Calculated properties

At the PBEsol + Boltzmann transport with a constant mean free path level, YPtIn in P-62m, no. 189 (crystal structure from r2SCAN) (remark: the same calculation in r2SCAN missed its lab check; so anisotropic that a polycrystal's value can lie far from the mean) shows an ordinary low-field Hall coefficient R_H for B ∥ a at 295 K (negative for electrons) of 2.42 ×10⁻¹⁰ m³/C, a R_H (ordinary, B → 0, B ∥ c, T = 295 K, negative if electron-like) of 11.0 ×10⁻¹⁰ m³/C and an ordinary ⟨R_H⟩ (295 K, B → 0, orientation average) of 5.27 ×10⁻¹⁰ m³/C.

According to HSE06 + Boltzmann transport with a constant mean free path, LuIr3B2 in P6/mmm, no. 191 (crystal structure from r2SCAN) (remark: the same calculation in r2SCAN missed its lab check; the mean Hall coefficient's sign depends on the scattering that is assumed; so anisotropic that a polycrystal's value can lie far from the mean) has an ordinary low-field Hall coefficient R_H for B ∥ a at 295 K (negative for electrons) of 2.22 ×10⁻¹⁰ m³/C, a R_H (ordinary, B → 0, B ∥ c, T = 295 K, negative if electron-like) of -1.95 ×10⁻¹⁰ m³/C and an ordinary ⟨R_H⟩ (295 K, B → 0, orientation average) of 0.832 ×10⁻¹⁰ m³/C.

At the r²SCAN+SOC + Boltzmann transport with a constant mean free path level, Ti3Pd5 in P4/mmm, no. 123 (crystal structure from r2SCAN) (remark: the same calculation in r2SCAN missed its lab check; the lattice has imaginary phonons at 295 K in one or more functionals; the mean Hall coefficient's sign depends on the scattering that is assumed; so anisotropic that a polycrystal's value can lie far from the mean) shows an ordinary low-field Hall coefficient R_H for B ∥ a at 295 K (negative for electrons) of 0.184 ×10⁻¹⁰ m³/C, a R_H (ordinary, B → 0, B ∥ c, T = 295 K, negative if electron-like) of 0.976 ×10⁻¹⁰ m³/C and an ordinary ⟨R_H⟩ (295 K, B → 0, orientation average) of 0.448 ×10⁻¹⁰ m³/C.

According to LAK + Boltzmann transport with a constant mean free path, Sr2Pd3P3 in Immm, no. 71 (crystal structure from r²SCAN, cell edges a, b, c in order of increasing length) (remark: the same calculation in r2SCAN missed its lab check; a component's sign depends on the scattering that is assumed; so anisotropic that a polycrystal's value can lie far from the mean) has an ordinary low-field Hall coefficient R_H for B ∥ a at 295 K (negative for electrons) of 5.12 ×10⁻¹⁰ m³/C, an ordinary R_H at 295 K (H ∥ b, low-field limit, negative if electron-like) of 11.4 ×10⁻¹⁰ m³/C, a R_H (ordinary, B → 0, B ∥ c, T = 295 K, negative if electron-like) of 1.05 ×10⁻¹⁰ m³/C and an ordinary ⟨R_H⟩ (295 K, B → 0, orientation average) of 5.86 ×10⁻¹⁰ m³/C.

At the r²SCAN+SOC + Boltzmann transport with a constant relaxation time level, Ca2Pd3Ge in R-3m (r2SCAN structure) (remark: the same calculation in r2SCAN missed its lab check on Hall coefficients for a constant mean free path; a component's sign depends on the scattering that is assumed) shows an ordinary low-field Hall coefficient R_H for B ∥ a at 295 K (negative for electrons) of -2.56 ×10⁻¹⁰ m³/C, a R_H (ordinary, B → 0, B ∥ c, T = 295 K, negative if electron-like) of -2.03 ×10⁻¹⁰ m³/C and an ordinary ⟨R_H⟩ (295 K, B → 0, orientation average) of -2.38 ×10⁻¹⁰ m³/C.

At the HSE06 + Boltzmann transport with a constant mean free path level, Y5Al3C4 in P4/mbm, no. 127 (crystal structure from r2SCAN) (remark: the same calculation in r2SCAN missed its lab check) shows an ordinary low-field Hall coefficient R_H for B ∥ a at 295 K (negative for electrons) of -4.15 ×10⁻¹⁰ m³/C, a R_H (ordinary, B → 0, B ∥ c, T = 295 K, negative if electron-like) of -14.5 ×10⁻¹⁰ m³/C and an ordinary ⟨R_H⟩ (295 K, B → 0, orientation average) of -7.61 ×10⁻¹⁰ m³/C.

According to LAK + Boltzmann transport with a constant relaxation time, ScRhGe in P-62m, no. 189 (crystal structure from r2SCAN) (remark: the same calculation in r2SCAN missed its lab check on Hall coefficients for a constant mean free path; the mean Hall coefficient's sign depends on the scattering that is assumed; so anisotropic that a polycrystal's value can lie far from the mean) has an ordinary low-field Hall coefficient R_H for B ∥ a at 295 K (negative for electrons) of 4.37 ×10⁻¹⁰ m³/C, a R_H (ordinary, B → 0, B ∥ c, T = 295 K, negative if electron-like) of 8.28 ×10⁻¹⁰ m³/C and an ordinary ⟨R_H⟩ (295 K, B → 0, orientation average) of 5.67 ×10⁻¹⁰ m³/C.

At the r²SCAN + Boltzmann transport with a constant relaxation time level, Mg2Ir5B2As in P4/mbm, no. 127 (crystal structure from r2SCAN) (remark: this method missed its lab check on Hall coefficients for a constant mean free path; may not be converged; so anisotropic that a polycrystal's value can lie far from the mean) shows an ordinary low-field Hall coefficient R_H for B ∥ a at 295 K (negative for electrons) of 0.996 ×10⁻¹⁰ m³/C, a R_H (ordinary, B → 0, B ∥ c, T = 295 K, negative if electron-like) of -5.78 ×10⁻¹⁰ m³/C and an ordinary ⟨R_H⟩ (295 K, B → 0, orientation average) of -1.26 ×10⁻¹⁰ m³/C.

At the PBEsol + Boltzmann transport with a constant relaxation time level, Ca5Pt3 in I4/mcm, no. 140 (crystal structure from r2SCAN) (remark: the same calculation in r2SCAN missed its lab check on Hall coefficients for a constant mean free path) shows an ordinary low-field Hall coefficient R_H for B ∥ a at 295 K (negative for electrons) of 2.84 ×10⁻¹⁰ m³/C, a R_H (ordinary, B → 0, B ∥ c, T = 295 K, negative if electron-like) of 2.88 ×10⁻¹⁰ m³/C and an ordinary ⟨R_H⟩ (295 K, B → 0, orientation average) of 2.85 ×10⁻¹⁰ m³/C.

At the HSE06 + Boltzmann transport with a constant relaxation time level, LuNi in Pnma, no. 62 (crystal structure from r²SCAN, cell edges b, c, a in order of increasing length) (remark: the same calculation in r2SCAN missed its lab check on Hall coefficients for a constant mean free path; a component's sign depends on the scattering that is assumed; so anisotropic that a polycrystal's value can lie far from the mean) shows an ordinary low-field Hall coefficient R_H for B ∥ a at 295 K (negative for electrons) of 1.05 ×10⁻¹⁰ m³/C, an ordinary R_H at 295 K (H ∥ b, low-field limit, negative if electron-like) of -0.521 ×10⁻¹⁰ m³/C, a R_H (ordinary, B → 0, B ∥ c, T = 295 K, negative if electron-like) of 1.75 ×10⁻¹⁰ m³/C and an ordinary ⟨R_H⟩ (295 K, B → 0, orientation average) of 0.758 ×10⁻¹⁰ m³/C.

At the r²SCAN + Boltzmann transport with a constant mean free path level, Sc3RhC4 in Immm, no. 71 (crystal structure from r²SCAN, cell edges a, b, c in order of increasing length) (remark: this method missed its lab check; the lattice has imaginary phonons at 295 K in one or more functionals; a component's sign depends on the scattering that is assumed; so anisotropic that a polycrystal's value can lie far from the mean) shows an ordinary low-field Hall coefficient R_H for B ∥ a at 295 K (negative for electrons) of -3.49 ×10⁻¹⁰ m³/C, an ordinary R_H at 295 K (H ∥ b, low-field limit, negative if electron-like) of 6.77 ×10⁻¹⁰ m³/C, a R_H (ordinary, B → 0, B ∥ c, T = 295 K, negative if electron-like) of 3.03 ×10⁻¹⁰ m³/C and an ordinary ⟨R_H⟩ (295 K, B → 0, orientation average) of 2.10 ×10⁻¹⁰ m³/C.

According to HSE06 + Boltzmann transport with a constant relaxation time, LaPdSn2 in Cmcm, no. 63 (at the r2SCAN equilibrium geometry, lattice constants ordered a < c < b) (remark: the same calculation in r2SCAN missed its lab check on Hall coefficients for a constant mean free path; a component's sign depends on the scattering that is assumed; so anisotropic that a polycrystal's value can lie far from the mean) has an ordinary low-field Hall coefficient R_H for B ∥ a at 295 K (negative for electrons) of 7.63 ×10⁻¹⁰ m³/C, an ordinary R_H at 295 K (H ∥ b, low-field limit, negative if electron-like) of 0.041 ×10⁻¹⁰ m³/C, a R_H (ordinary, B → 0, B ∥ c, T = 295 K, negative if electron-like) of 0.532 ×10⁻¹⁰ m³/C and an ordinary ⟨R_H⟩ (295 K, B → 0, orientation average) of 2.74 ×10⁻¹⁰ m³/C.

At the LAK + Boltzmann transport with a constant mean free path level, CrB-type HfAl in Cmcm, no. 63 (at the r2SCAN equilibrium geometry, lattice constants ordered a < c < b) (remark: the same calculation in r2SCAN missed its lab check; so anisotropic that a polycrystal's value can lie far from the mean) shows an ordinary low-field Hall coefficient R_H for B ∥ a at 295 K (negative for electrons) of 11.9 ×10⁻¹⁰ m³/C, an ordinary R_H at 295 K (H ∥ b, low-field limit, negative if electron-like) of 1.18 ×10⁻¹⁰ m³/C, a R_H (ordinary, B → 0, B ∥ c, T = 295 K, negative if electron-like) of 2.06 ×10⁻¹⁰ m³/C and an ordinary ⟨R_H⟩ (295 K, B → 0, orientation average) of 5.04 ×10⁻¹⁰ m³/C.

According to r²SCAN+SOC + Boltzmann transport with a constant mean free path, SrSi2 in P4332 (r2SCAN structure) (remark: the same calculation in r2SCAN missed its lab check; its Fermi surface is small, so slight doping could change this greatly; it has a gap, or nearly one, in some functional, so may be no metal) has a 295 K ordinary Hall coeff. (low field, − for electrons, + for holes) of 235 ×10⁻¹⁰ m³/C.

According to PBEsol + Boltzmann transport with a constant mean free path, TiRuSi in Pnma (r2SCAN structure, axes b < a < c) (remark: the same calculation in r2SCAN missed its lab check; the mean Hall coefficient's sign depends on the scattering that is assumed) has an ordinary low-field Hall coefficient R_H for B ∥ a at 295 K (negative for electrons) of 6.03 ×10⁻¹⁰ m³/C, an ordinary R_H at 295 K (H ∥ b, low-field limit, negative if electron-like) of -12.3 ×10⁻¹⁰ m³/C, a R_H (ordinary, B → 0, B ∥ c, T = 295 K, negative if electron-like) of -15.5 ×10⁻¹⁰ m³/C and an ordinary ⟨R_H⟩ (295 K, B → 0, orientation average) of -7.26 ×10⁻¹⁰ m³/C.

At the r²SCAN+SOC + Boltzmann transport with a constant mean free path level, Pd5Cu5B2 in F-43m, no. 216 (crystal structure from r2SCAN) (remark: the same calculation in r2SCAN missed its lab check; may not be converged) shows a 295 K ordinary Hall coeff. (low field, − for electrons, + for holes) of -2.15 ×10⁻¹⁰ m³/C.

At the r²SCAN + Boltzmann transport with a constant relaxation time level, PbTaSe2 in P-6m2, no. 187 (crystal structure from r2SCAN) (remark: this method missed its lab check on Hall coefficients for a constant mean free path; the lattice has imaginary phonons at 295 K in one or more functionals; a component's sign depends on the scattering that is assumed; so anisotropic that a polycrystal's value can lie far from the mean) shows an ordinary low-field Hall coefficient R_H for B ∥ a at 295 K (negative for electrons) of 1.58 ×10⁻¹⁰ m³/C, a R_H (ordinary, B → 0, B ∥ c, T = 295 K, negative if electron-like) of -0.585 ×10⁻¹⁰ m³/C and an ordinary ⟨R_H⟩ (295 K, B → 0, orientation average) of 0.857 ×10⁻¹⁰ m³/C.

According to r²SCAN + Boltzmann transport with a constant relaxation time, α-ZrSi in Pnma (r2SCAN structure, axes b < c < a) (remark: this method missed its lab check on Hall coefficients for a constant mean free path; a component's sign depends on the scattering that is assumed) has an ordinary low-field Hall coefficient R_H for B ∥ a at 295 K (negative for electrons) of -13.1 ×10⁻¹⁰ m³/C, an ordinary R_H at 295 K (H ∥ b, low-field limit, negative if electron-like) of -26.7 ×10⁻¹⁰ m³/C, a R_H (ordinary, B → 0, B ∥ c, T = 295 K, negative if electron-like) of -8.99 ×10⁻¹⁰ m³/C and an ordinary ⟨R_H⟩ (295 K, B → 0, orientation average) of -16.3 ×10⁻¹⁰ m³/C.

According to LAK + Boltzmann transport with a constant relaxation time, Zr5Sn3 in P63/mcm, no. 193 (crystal structure from r2SCAN) (remark: the same calculation in r2SCAN missed its lab check on Hall coefficients for a constant mean free path; a component's sign depends on the scattering that is assumed) has an ordinary low-field Hall coefficient R_H for B ∥ a at 295 K (negative for electrons) of 1.43 ×10⁻¹⁰ m³/C, a R_H (ordinary, B → 0, B ∥ c, T = 295 K, negative if electron-like) of 15.2 ×10⁻¹⁰ m³/C and an ordinary ⟨R_H⟩ (295 K, B → 0, orientation average) of 6.02 ×10⁻¹⁰ m³/C.

At the r²SCAN + Boltzmann transport with electron-phonon scattering level, B2 RhZn (remark: this method missed its lab check on Hall coefficients for a constant mean free path) shows a 295 K ordinary Hall coeff. (low field, − for electrons, + for holes) of 1.55 ×10⁻¹⁰ m³/C and a phonon-limited Hall mobility μ_H at 295 K of 35 cm² V⁻¹ s⁻¹.

At the LAK + Boltzmann transport with a constant mean free path level, LuAuSi in P-6m2, no. 187 (crystal structure from r2SCAN) (remark: the same calculation in r2SCAN missed its lab check; the mean Hall coefficient's sign depends on the scattering that is assumed) shows an ordinary low-field Hall coefficient R_H for B ∥ a at 295 K (negative for electrons) of -30.9 ×10⁻¹⁰ m³/C, a R_H (ordinary, B → 0, B ∥ c, T = 295 K, negative if electron-like) of 18.2 ×10⁻¹⁰ m³/C and an ordinary ⟨R_H⟩ (295 K, B → 0, orientation average) of -14.5 ×10⁻¹⁰ m³/C.

At the r²SCAN + Boltzmann transport with a constant mean free path level, hexagonal Laves phase ZrOs2 (crystal structure from r2SCAN) (remark: this method missed its lab check; the bands' parts of the mean Hall coefficient nearly cancel, so unequal scattering could change even its sign) shows an ordinary low-field Hall coefficient R_H for B ∥ a at 295 K (negative for electrons) of 0.023 ×10⁻¹⁰ m³/C, a R_H (ordinary, B → 0, B ∥ c, T = 295 K, negative if electron-like) of -4.71 ×10⁻¹⁰ m³/C and an ordinary ⟨R_H⟩ (295 K, B → 0, orientation average) of -1.55 ×10⁻¹⁰ m³/C.

According to PBEsol + Boltzmann transport with a constant mean free path, Sr2Rh5B4 in Fmmm, no. 69 (crystal structure from r²SCAN, cell edges a, b, c in order of increasing length) (remark: the same calculation in r2SCAN missed its lab check) has an ordinary low-field Hall coefficient R_H for B ∥ a at 295 K (negative for electrons) of 1.51 ×10⁻¹⁰ m³/C, an ordinary R_H at 295 K (H ∥ b, low-field limit, negative if electron-like) of 6.04 ×10⁻¹⁰ m³/C, a R_H (ordinary, B → 0, B ∥ c, T = 295 K, negative if electron-like) of 5.76 ×10⁻¹⁰ m³/C and an ordinary ⟨R_H⟩ (295 K, B → 0, orientation average) of 4.43 ×10⁻¹⁰ m³/C.

According to r²SCAN+SOC + Boltzmann transport with a constant relaxation time, LuPtIn in P-62m, no. 189 (crystal structure from r2SCAN) (remark: the same calculation in r2SCAN missed its lab check on Hall coefficients for a constant mean free path; so anisotropic that a polycrystal's value can lie far from the mean) has an ordinary low-field Hall coefficient R_H for B ∥ a at 295 K (negative for electrons) of 3.14 ×10⁻¹⁰ m³/C, a R_H (ordinary, B → 0, B ∥ c, T = 295 K, negative if electron-like) of 18.7 ×10⁻¹⁰ m³/C and an ordinary ⟨R_H⟩ (295 K, B → 0, orientation average) of 8.31 ×10⁻¹⁰ m³/C.

At the r²SCAN + Boltzmann transport with a constant relaxation time level, NbNiAs2 in Pnma, no. 62 (crystal structure from r2SCAN, cell edges b, a, c in order of increasing length) (remark: this method missed its lab check on Hall coefficients for a constant mean free path) shows an ordinary low-field Hall coefficient R_H for B ∥ a at 295 K (negative for electrons) of 8.21 ×10⁻¹⁰ m³/C, an ordinary R_H at 295 K (H ∥ b, low-field limit, negative if electron-like) of 2.08 ×10⁻¹⁰ m³/C, a R_H (ordinary, B → 0, B ∥ c, T = 295 K, negative if electron-like) of -0.526 ×10⁻¹⁰ m³/C and an ordinary ⟨R_H⟩ (295 K, B → 0, orientation average) of 3.26 ×10⁻¹⁰ m³/C.

According to PBEsol + Boltzmann transport with electron-phonon scattering, PdH in Fm-3m (remark: the same calculation in r2SCAN missed its lab check on Hall coefficients for a constant mean free path; the lattice has imaginary phonons at 295 K in one or more functionals; the phonons aren't converged) has a 295 K ordinary Hall coeff. (low field, − for electrons, + for holes) of -0.430 ×10⁻¹⁰ m³/C and a phonon-limited Hall mobility μ_H at 295 K of 1.1 cm² V⁻¹ s⁻¹.

At the PBEsol + Boltzmann transport with a constant relaxation time level, PdAl2 in Fm-3m (r2SCAN structure) (remark: the same calculation in r2SCAN missed its lab check on Hall coefficients for a constant mean free path) shows a 295 K ordinary Hall coeff. (low field, − for electrons, + for holes) of 0.754 ×10⁻¹⁰ m³/C.

At the r²SCAN+SOC + Boltzmann transport with a constant relaxation time level, Y3Pd2Si3 in Cmcm (r2SCAN structure, axes a < b < c) (remark: the same calculation in r2SCAN missed its lab check on Hall coefficients for a constant mean free path; so anisotropic that a polycrystal's value can lie far from the mean) shows an ordinary low-field Hall coefficient R_H for B ∥ a at 295 K (negative for electrons) of -8.51 ×10⁻¹⁰ m³/C, an ordinary R_H at 295 K (H ∥ b, low-field limit, negative if electron-like) of 7.50 ×10⁻¹⁰ m³/C, a R_H (ordinary, B → 0, B ∥ c, T = 295 K, negative if electron-like) of 10.2 ×10⁻¹⁰ m³/C and an ordinary ⟨R_H⟩ (295 K, B → 0, orientation average) of 3.05 ×10⁻¹⁰ m³/C.

At the r²SCAN+SOC + Boltzmann transport with a constant mean free path level, La2Rh3Si5 in Ibam, no. 72 (r2SCAN cell and atomic positions, with b > a > c) (remark: the same calculation in r2SCAN missed its lab check) shows an ordinary low-field Hall coefficient R_H for B ∥ a at 295 K (negative for electrons) of -4.04 ×10⁻¹⁰ m³/C, an ordinary R_H at 295 K (H ∥ b, low-field limit, negative if electron-like) of -3.44 ×10⁻¹⁰ m³/C, a R_H (ordinary, B → 0, B ∥ c, T = 295 K, negative if electron-like) of -4.95 ×10⁻¹⁰ m³/C and an ordinary ⟨R_H⟩ (295 K, B → 0, orientation average) of -4.14 ×10⁻¹⁰ m³/C.

At the HSE06 + Boltzmann transport with a constant relaxation time level, ZrCuGeAs in P4/nmm, no. 129 (crystal structure from r2SCAN) (remark: the same calculation in r2SCAN missed its lab check on Hall coefficients for a constant mean free path; a component's sign depends on the scattering that is assumed; so anisotropic that a polycrystal's value can lie far from the mean) shows an ordinary low-field Hall coefficient R_H for B ∥ a at 295 K (negative for electrons) of -10.4 ×10⁻¹⁰ m³/C, a R_H (ordinary, B → 0, B ∥ c, T = 295 K, negative if electron-like) of 4.03 ×10⁻¹⁰ m³/C and an ordinary ⟨R_H⟩ (295 K, B → 0, orientation average) of -5.61 ×10⁻¹⁰ m³/C.

According to PBEsol + Boltzmann transport with a constant mean free path, ScIr3Si7 in R-3c, no. 167 (crystal structure from r2SCAN) (remark: the same calculation in r2SCAN missed its lab check; its Fermi surface is small, so slight doping could change this greatly; the mean Hall coefficient's sign depends on the scattering that is assumed) has an ordinary low-field Hall coefficient R_H for B ∥ a at 295 K (negative for electrons) of -45.2 ×10⁻¹⁰ m³/C, a R_H (ordinary, B → 0, B ∥ c, T = 295 K, negative if electron-like) of -150 ×10⁻¹⁰ m³/C and an ordinary ⟨R_H⟩ (295 K, B → 0, orientation average) of -80.0 ×10⁻¹⁰ m³/C.

According to HSE06 + Boltzmann transport with a constant mean free path, Pd5B2 in C2/c, no. 15 (crystal structure from r²SCAN, cell edges b, c, a in order of increasing length) (remark: the same calculation in r2SCAN missed its lab check; a component's sign depends on the scattering that is assumed) has an ordinary ⟨R_H⟩ (295 K, B → 0, orientation average) of 1.02 ×10⁻¹⁰ m³/C.